HSE06 gives Sc2VO5 in Cmcm a calculated least direct gap of 2.72 eV, a density of 3.76 g/cm³ and an energy above competing phases of 33 meV/atom.
HSE06 predicts that Ag2BeSiSeS3 in Pc has a calculated least direct gap of 3.28 eV.